Q: What does DFT-PBEsol give for AgAlC4P2N2 (space group Cmm2)?
A: The E_form is 0.73 eV/atom.